Calculated properties

r2SCAN+rVV10 gives the (100) surface of K₃GaTe₃ in P2₁/c, #14 an ionization potential of 4.15 eV.